Cu(iPr-amd) adsorbed on Al-terminated θ-CuAl2(001) precovered with 15.9 Al per nm², 1.83 nm² cell, iPr-amd: N,N'-diisopropylacetamidinate by rev-vdW-DF2 => shortest bond from adsorbate Cu to surface Al 2.43 Å, shortest bond from adsorbate N to surface Al 1.91 Å, longest C-C bond length within the adsorbate 1.53 Å, Cu-N bond length within the adsorbate 1.97 Å, longest C-N bond length within the adsorbate 1.49 Å